DFT results

Task: estimate the PBEsol ΔSCF on r2SCAN+rVV10 geometries result for a surface Zr atom (bonded to 6 O, and to C of the adsorbate; 1.1 Å below the adsorbate-free surface's top heavy atom) beside intact adsorbed CO on clean monoclinic ZrO2(-111) surface (θ = 0.75 nm⁻²) (remark: its lab check passed, but had no case like this; less sure for a transition metal in a compound).
Answer: Zr 3d5/2 CLS relative to the substrate component 0.17 eV